Relaxed structures from a DFT study of an O vacancy near the interface of amorphous HfO2 on monolayer MoS2

They can include metastable forms and reference structures, such as a clean host or a free molecule. Learned potentials proposed many of the starting structures, and made any amorphous part.

A reaction's end (H9Hf46Mo16O95S32, charge +1), relaxed in r2SCAN+rVV10:
198
Lattice="12.6898 0 0 0 10.9897 0 0 0 19.6023" pbc="T T T"
S 7.555 1.463 1.308
S 12.415 9.696 1.449
S 10.779 1.431 1.549
S 1.278 1.459 1.484
S 4.434 1.475 1.499
S 2.851 4.199 1.516
S 6.036 4.195 1.497
S 9.218 4.175 1.507
S 12.374 4.176 1.495
S 1.286 6.93 1.472
S 10.796 6.907 1.455
S 4.428 6.975 1.498
S 7.627 6.971 1.463
S 2.881 9.717 1.47
S 6.04 9.74 1.507
S 9.241 9.785 1.498
Mo 2.851 0.544 3.05
Mo 12.428 0.495 3.049
Mo 6.084 0.608 3.04
Mo 9.006 0.673 3.038
Mo 7.611 3.192 3.031
Mo 9.194 6.048 3.029
Mo 12.38 6.021 3.033
Mo 6.043 6.066 3.027
Mo 10.861 8.741 2.996
Mo 1.301 8.77 3.013
Mo 4.445 8.805 3.043
Mo 7.632 8.799 3.015
Mo 1.27 3.282 3.07
Mo 4.442 3.298 3.057
Mo 10.798 3.282 3.078
Mo 2.866 6.035 3.051
S 9.239 9.73 4.506
S 1.265 1.44 4.612
S 10.745 1.405 4.614
S 4.45 1.463 4.604
S 2.874 4.213 4.625
S 6.057 4.218 4.578
S 9.178 4.203 4.605
S 12.375 4.213 4.618
S 1.284 6.947 4.59
S 10.783 6.943 4.577
S 4.465 6.966 4.594
S 7.626 6.985 4.578
S 2.865 9.693 4.598
S 6.058 9.723 4.593
S 12.415 9.653 4.56
S 7.545 1.5 4.744
H 8.967 10.142 6.645
H 11.449 7.496 6.734
H 8.918 3.413 7.09
O 2.49 2.113 7.237
H 6.282 5.472 7.339
O 12.206 7.585 7.336
O 11.9 10.746 7.277
Hf 10.67 1.239 7.44
O 11.998 2.639 7.375
O 9.141 10.758 7.374
O 1.578 4.812 7.604
O 6.687 6.329 7.552
O 3.628 6.655 7.661
O 5.323 3.911 7.807
O 4.303 9.847 7.833
O 8.896 2.884 7.911
O 1.9 9.84 7.979
Hf 3.58 4.752 8.244
Hf 3.098 0.585 8.304
O 5.17 1.133 8.285
Hf 1 2.906 8.301
O 11.039 5.078 8.322
Hf 12.649 9.356 8.37
Hf 0.121 5.902 8.531
O 7.561 8.992 8.525
Hf 6.588 2.628 8.631
Hf 3.24 8.277 8.619
Hf 5.982 10.244 8.835
O 1.296 7.57 9.099
Hf 7.202 7.051 9.24
O 7.497 0.694 9.286
O 1.026 1.173 9.285
O 10.401 0.794 9.402
O 9.122 6.489 9.406
O 10.722 8.881 9.43
Hf 9.113 10.088 9.399
Hf 9.619 4.461 9.528
O 2.983 3.227 9.589
O 7.484 4.451 9.572
O 5.288 8.111 9.573
O 0.596 4.311 9.885
O 3.691 5.578 10.166
O 3.14 0.234 10.327
O 0.431 9.763 10.351
O 5.976 2.572 10.533
O 11.103 3.235 10.525
O 12.208 6.594 10.462
O 3.052 8.357 10.773
O 5.765 10.592 10.784
Hf 10.225 7.388 10.936
O 8.463 8.556 10.901
Hf 1.15 0.566 11.148
O 8.531 2.677 11.063
O 6.501 6.245 11.107
Hf 4.63 7.011 11.248
Hf 0.876 8.015 11.174
Hf 10.281 1.622 11.271
O 10.243 5.37 11.346
Hf 7.1 1.071 11.415
Hf 2.962 4.023 11.417
O 8.892 10.949 11.358
Hf 6.884 4.189 11.547
Hf 12.192 4.71 11.562
Hf 4.013 10.208 11.828
O 1.499 5.423 12.003
O 1.786 2.329 12.093
O 11.646 8.34 12.14
O 12.012 0.801 12.178
O 4.903 4.221 12.288
O 5.187 8.614 12.525
O 2.038 10.28 12.497
Hf 8.251 9.31 12.787
O 4.486 0.593 13.109
O 6.845 2.431 13.108
O 8.239 4.674 13.086
O 3.757 6.499 13.08
O 9.318 7.41 13.066
O 1.535 7.912 13.075
O 7.102 10.882 13.192
O 9.791 1.754 13.333
O 12.27 3.539 13.314
O 12.159 6.141 13.559
O 2.775 4.045 13.704
O 9.902 9.831 13.681
Hf 1.774 6.107 13.96
Hf 11.166 0.399 14.067
Hf 1.32 2.631 14.088
Hf 11.121 8.023 14.08
O 6.077 5.967 14.172
Hf 8.461 2.985 14.319
Hf 4.951 7.695 14.315
Hf 4.645 4.504 14.384
Hf 8.104 6.301 14.433
O 7.186 8.325 14.427
Hf 1.603 9.529 14.365
O 12.301 9.726 14.446
Hf 5.874 0.907 14.454
O 1.773 0.625 14.685
O 3.483 9.007 14.927
Hf 11.552 4.748 14.957
O 4.76 2.548 15.108
O 10.192 6.271 15.229
O 12.405 1.703 15.346
O 0.888 4.564 15.254
O 3.446 5.972 15.412
O 0.891 7.506 15.418
O 10.209 3.285 15.546
O 7.905 4.555 15.55
O 7.525 1.735 15.645
O 5.647 10.3 15.68
O 10.313 0.441 15.887
O 2.179 2.683 16.149
O 10.383 8.63 16.09
O 5.238 7.73 16.347
O 5.296 4.57 16.545
O 7.909 6.944 16.501
Hf 6.985 8.794 16.549
O 1.653 9.804 16.608
Hf 1.295 0.855 16.668
Hf 3.949 9.669 16.864
Hf 11.016 2.073 16.959
O 11.818 5.087 16.989
Hf 4.195 2.592 17.065
O 8.069 10.384 17.189
O 3.286 0.647 17.269
Hf 1.166 4.193 17.252
Hf 10.424 6.85 17.278
Hf 1.113 7.894 17.327
Hf 7.246 5.064 17.366
Hf 3.91 6.087 17.411
Hf 10.057 10.135 17.43
O 12.099 0.037 17.743
Hf 7.598 1.487 17.672
O 1.776 6.054 17.726
O 0.168 2.501 17.802
O 3.172 8.057 17.818
O 5.667 1.646 17.919
O 3.194 4.118 17.968
O 7.848 3.368 18.072
O 12.009 7.74 18.061
O 5.651 9.373 18.115
O 9.682 1.202 18.166
O 9.13 5.61 18.31
O 9.363 8.365 18.374
O 5.736 6.07 18.498
H 12.265 0.172 18.694
H 9.391 4.967 18.993
H 5.851 9.82 18.957
H 5.865 6.569 19.317
H 9.118 8.262 19.303

A reaction's end (H9Hf46Mo16O95S32, charge +1), relaxed in r2SCAN+rVV10:
198
Lattice="12.6898 0 0 0 10.9897 0 0 0 19.6023" pbc="T T T"
S 4.454 1.409 1.545
S 7.628 1.407 1.518
S 6.043 4.145 1.525
S 9.242 4.136 1.529
S 12.418 4.137 1.534
S 1.308 6.898 1.516
S 4.448 6.915 1.546
S 7.633 6.904 1.504
S 10.826 6.888 1.491
S 2.896 9.665 1.529
S 9.23 9.682 1.533
S 12.422 9.662 1.499
S 1.298 1.403 1.552
S 10.825 1.416 1.552
S 2.875 4.142 1.56
S 6.045 9.665 1.551
Mo 10.835 8.726 3.041
Mo 2.878 0.491 3.11
Mo 6.049 0.498 3.099
Mo 9.217 0.505 3.085
Mo 12.404 0.477 3.097
Mo 1.297 3.23 3.119
Mo 4.47 3.237 3.104
Mo 7.639 3.241 3.074
Mo 10.825 3.248 3.104
Mo 2.884 5.984 3.097
Mo 6.055 5.988 3.072
Mo 9.225 5.988 3.053
Mo 12.41 5.984 3.069
Mo 1.307 8.729 3.067
Mo 4.469 8.739 3.099
Mo 7.635 8.73 3.068
S 7.632 1.421 4.649
S 6.067 4.167 4.637
S 9.22 4.173 4.635
S 1.299 6.903 4.64
S 4.482 6.9 4.645
S 7.647 6.904 4.619
S 10.805 6.901 4.597
S 9.24 9.62 4.584
S 12.411 9.615 4.61
S 1.277 1.386 4.661
S 4.468 1.407 4.667
S 10.795 1.401 4.652
S 2.896 4.158 4.671
S 12.403 4.178 4.656
S 2.876 9.637 4.654
S 6.066 9.646 4.657
H 8.996 10.122 6.681
H 11.262 7.446 6.966
H 9.007 3.409 7.144
O 2.484 2.05 7.219
O 12.052 2.585 7.33
O 11.89 10.675 7.269
H 6.281 5.429 7.406
O 12.135 7.524 7.371
O 9.137 10.796 7.357
Hf 10.712 1.204 7.536
O 6.695 6.301 7.534
O 1.581 4.769 7.608
O 3.63 6.626 7.623
O 5.316 3.881 7.778
O 4.297 9.803 7.808
O 8.939 2.821 7.917
O 1.895 9.788 7.962
Hf 3.091 0.527 8.309
O 5.161 1.095 8.253
Hf 1.028 2.859 8.329
Hf 3.583 4.732 8.261
O 11.017 4.994 8.342
Hf 12.651 9.301 8.404
O 7.558 8.978 8.47
Hf 6.58 2.596 8.64
Hf 0.1 5.832 8.56
Hf 3.244 8.229 8.622
Hf 5.97 10.213 8.833
O 1.292 7.519 9.064
O 7.487 0.678 9.249
Hf 7.194 7.043 9.238
O 1.03 1.115 9.286
O 10.453 0.724 9.439
O 9.107 6.435 9.411
O 10.699 8.851 9.411
Hf 9.091 10.065 9.399
O 7.468 4.407 9.547
O 2.975 3.199 9.578
Hf 9.601 4.407 9.594
O 5.29 8.089 9.56
O 0.593 4.259 9.907
O 3.681 5.562 10.151
O 3.156 0.186 10.318
O 12.194 6.543 10.447
O 0.437 9.707 10.362
O 5.942 2.546 10.511
O 11.116 3.193 10.571
O 3.054 8.306 10.76
O 8.436 8.54 10.847
O 5.776 10.567 10.773
Hf 10.21 7.356 10.922
O 8.543 2.66 11.02
O 6.492 6.226 11.076
Hf 1.165 0.526 11.176
Hf 0.883 7.938 11.175
Hf 10.287 1.578 11.306
Hf 4.617 6.978 11.277
O 8.86 10.938 11.314
Hf 7.083 1.064 11.411
Hf 2.925 4.006 11.429
O 10.256 5.343 11.373
Hf 6.838 4.172 11.537
Hf 12.194 4.668 11.619
Hf 4.023 10.182 11.847
O 1.49 5.445 11.979
O 1.776 2.311 12.093
O 11.647 8.256 12.121
O 12.036 0.773 12.18
O 4.875 4.242 12.268
O 5.225 8.598 12.498
O 2.061 10.248 12.493
Hf 8.245 9.302 12.751
O 6.85 2.443 13.046
O 8.202 4.691 13.021
O 9.278 7.399 12.991
O 1.521 7.888 13.047
O 4.526 0.618 13.052
O 3.759 6.532 13.11
O 7.126 10.885 13.176
O 9.824 1.728 13.312
O 12.33 3.617 13.396
O 9.949 9.845 13.5
O 2.776 4.039 13.69
O 12.205 6.174 13.732
Hf 1.796 6.081 13.988
Hf 11.042 7.982 14.037
Hf 11.208 0.362 14.087
Hf 1.323 2.607 14.135
Hf 8.516 3.028 14.249
O 6.054 5.953 14.164
Hf 5.008 7.716 14.328
Hf 5.891 0.888 14.438
Hf 4.654 4.477 14.419
Hf 8.085 6.296 14.397
O 7.192 8.318 14.404
Hf 1.6 9.463 14.384
O 12.259 9.622 14.526
O 1.72 0.551 14.664
O 3.535 9.055 14.855
O 4.792 2.513 15.129
Hf 11.628 4.823 15.22
O 10.067 6.225 15.165
O 12.436 1.745 15.35
O 0.977 4.593 15.377
O 3.477 5.892 15.443
O 1.238 7.527 15.4
O 7.536 1.785 15.541
O 10.206 3.345 15.461
O 7.874 4.546 15.499
O 5.694 10.298 15.661
O 10.195 0.475 15.781
O 10.006 8.706 15.876
O 2.249 2.599 16.104
O 5.243 7.765 16.369
O 5.348 4.547 16.546
O 7.893 6.941 16.495
Hf 7.072 8.873 16.56
O 1.626 9.706 16.636
Hf 1.291 0.73 16.698
O 12.011 6.294 16.741
Hf 3.911 9.537 16.839
Hf 11.009 2.075 16.922
Hf 4.24 2.447 17.087
Hf 10.213 7.113 17.138
O 8.107 10.467 17.127
O 3.356 0.529 17.258
O 12.037 3.741 17.34
Hf 1.336 4.02 17.329
Hf 7.249 5.048 17.323
Hf 0.883 7.718 17.286
Hf 3.903 6.042 17.419
Hf 10.303 10.178 17.362
O 12.111 0.382 17.544
Hf 7.688 1.487 17.51
O 3.066 7.953 17.79
O 11.708 8.558 17.835
O 1.766 5.919 17.854
O 5.769 1.55 17.954
O 3.357 4.016 18.023
O 7.882 3.38 18.073
O 5.66 9.407 18.13
O 9.681 1.199 18.179
H 1.228 2.186 18.201
O 9.209 5.633 18.216
O 9.096 8.524 18.305
O 5.745 6.078 18.517
H 5.851 10.24 18.585
H 9.584 4.888 18.702
H 5.932 6.833 19.088
H 8.996 8.407 19.255

A reaction's end (H9Hf46Mo16O95S32, charge +1), relaxed in r2SCAN+rVV10:
198
Lattice="12.6898 0 0 0 10.9897 0 0 0 19.6023" pbc="T T T"
S 7.564 1.453 1.331
S 1.293 1.46 1.52
S 4.447 1.476 1.54
S 6.044 4.191 1.532
S 9.228 4.169 1.522
S 12.395 4.171 1.526
S 1.306 6.926 1.507
S 10.814 6.898 1.478
S 4.442 6.972 1.535
S 7.632 6.965 1.487
S 2.893 9.718 1.507
S 6.046 9.735 1.529
S 12.428 9.689 1.47
S 9.243 9.768 1.523
S 10.788 1.427 1.564
S 2.874 4.206 1.612
Mo 9.204 6.042 3.047
Mo 10.873 8.736 3.018
Mo 1.308 8.768 3.044
Mo 7.639 8.792 3.039
Mo 2.861 0.543 3.088
Mo 12.435 0.489 3.067
Mo 6.1 0.602 3.07
Mo 9.021 0.663 3.057
Mo 7.626 3.181 3.054
Mo 1.274 3.272 3.117
Mo 4.47 3.289 3.114
Mo 10.808 3.278 3.096
Mo 12.395 6.015 3.063
Mo 2.884 6.05 3.104
Mo 6.057 6.062 3.063
Mo 4.458 8.802 3.077
S 9.25 9.722 4.526
S 1.266 1.426 4.647
S 4.468 1.449 4.647
S 10.753 1.402 4.626
S 6.088 4.213 4.618
S 9.192 4.198 4.623
S 12.376 4.21 4.649
S 10.79 6.937 4.596
S 1.289 6.952 4.63
S 4.489 6.972 4.639
S 7.646 6.981 4.603
S 2.874 9.688 4.63
S 6.073 9.719 4.623
S 12.42 9.651 4.584
S 2.89 4.212 4.673
S 7.566 1.492 4.769
H 8.96 10.145 6.636
H 11.418 7.511 6.738
H 8.905 3.412 7.071
O 2.497 2.141 7.239
H 6.268 5.467 7.334
O 12.188 7.6 7.322
O 11.891 10.755 7.262
Hf 10.658 1.245 7.43
O 11.988 2.643 7.36
O 9.13 10.764 7.364
O 6.681 6.324 7.533
O 1.567 4.815 7.587
O 3.617 6.648 7.666
O 5.315 3.911 7.8
O 4.295 9.861 7.812
O 8.885 2.891 7.898
O 1.891 9.857 7.959
Hf 3.567 4.739 8.236
Hf 3.095 0.6 8.297
O 5.165 1.141 8.279
Hf 0.983 2.912 8.295
O 11.028 5.087 8.287
Hf 12.641 9.367 8.356
Hf 0.11 5.91 8.506
O 7.558 8.991 8.507
Hf 6.583 2.634 8.626
Hf 3.226 8.291 8.591
Hf 5.978 10.245 8.815
O 1.283 7.583 9.074
Hf 7.201 7.045 9.221
O 7.49 0.696 9.271
O 1.018 1.179 9.275
O 10.394 0.791 9.387
O 9.122 6.495 9.371
O 10.717 8.884 9.41
Hf 9.107 10.088 9.383
Hf 9.613 4.465 9.496
O 5.289 8.12 9.537
O 2.967 3.227 9.594
O 7.478 4.464 9.562
O 0.569 4.316 9.85
O 3.711 5.556 10.163
O 3.134 0.244 10.317
O 0.425 9.773 10.336
O 12.206 6.594 10.442
O 5.972 2.58 10.528
O 11.091 3.236 10.49
O 3.046 8.369 10.736
O 5.757 10.592 10.764
Hf 10.22 7.385 10.909
O 8.459 8.548 10.88
O 8.521 2.682 11.041
Hf 1.141 0.573 11.142
O 6.5 6.246 11.101
Hf 4.63 7.028 11.199
Hf 0.866 8.025 11.152
Hf 10.276 1.627 11.252
O 10.23 5.369 11.319
O 8.886 10.947 11.341
Hf 7.097 1.067 11.398
Hf 2.99 4.015 11.426
Hf 6.899 4.188 11.546
Hf 12.184 4.706 11.532
Hf 4.004 10.219 11.815
O 1.496 5.391 11.985
O 1.801 2.324 12.094
O 11.635 8.339 12.107
O 12.001 0.808 12.154
O 4.926 4.189 12.315
O 5.179 8.616 12.502
O 2.034 10.283 12.488
Hf 8.241 9.293 12.765
O 3.748 6.503 13.003
O 4.481 0.611 13.09
O 6.858 2.416 13.102
O 8.242 4.667 13.112
O 9.3 7.392 13.057
O 1.527 7.909 13.051
O 7.091 10.863 13.167
O 9.784 1.767 13.3
O 12.263 3.545 13.274
O 12.146 6.15 13.543
O 2.794 4.045 13.706
O 9.89 9.811 13.653
Hf 1.785 6.1 13.924
Hf 11.104 8.009 14.046
Hf 11.145 0.397 14.054
Hf 1.317 2.617 14.086
O 6.061 5.948 14.199
Hf 8.476 2.975 14.332
Hf 4.924 7.669 14.266
Hf 5.884 0.908 14.424
Hf 4.652 4.457 14.392
O 7.174 8.311 14.41
Hf 1.594 9.525 14.36
O 12.293 9.716 14.401
Hf 8.095 6.299 14.455
O 1.75 0.611 14.698
Hf 11.544 4.729 14.915
O 3.497 9.019 14.912
O 4.772 2.525 15.133
O 0.884 4.563 15.205
O 10.171 6.239 15.227
O 12.386 1.744 15.28
O 3.512 6.029 15.34
O 0.961 7.47 15.409
O 10.192 3.302 15.544
O 7.513 1.727 15.637
O 7.82 4.539 15.573
O 5.651 10.312 15.669
O 10.156 0.497 15.782
O 2.174 2.714 16.138
O 10.479 8.592 16.065
O 5.234 7.72 16.324
O 7.913 6.97 16.523
Hf 7.009 8.833 16.519
O 1.644 9.766 16.598
Hf 1.183 0.824 16.683
O 5.145 4.527 16.69
Hf 3.943 9.729 16.835
Hf 11.021 2.017 16.955
O 11.864 5.094 16.957
Hf 4.191 2.482 17.098
Hf 1.11 4.181 17.212
O 8.122 10.339 17.174
O 3.235 0.622 17.272
Hf 4.065 6.301 17.308
Hf 10.475 6.851 17.273
Hf 1.191 7.84 17.309
O 12.048 0.093 17.424
Hf 7.27 5.04 17.406
Hf 10.214 10.161 17.357
Hf 7.625 1.426 17.638
O 2.012 5.962 17.655
O 0.136 2.52 17.789
O 5.666 1.516 17.882
O 3.205 8.132 17.854
O 7.77 3.325 18.102
O 12.121 7.621 18.067
O 5.662 9.361 18.085
O 9.67 1.201 18.162
O 2.956 3.624 18.315
O 9.16 5.574 18.279
O 9.562 8.409 18.394
O 5.781 6.113 18.516
H 5.863 9.81 18.924
H 9.425 4.96 18.988
H 3.028 3.828 19.277
H 5.969 6.683 19.277
H 9.374 8.374 19.343
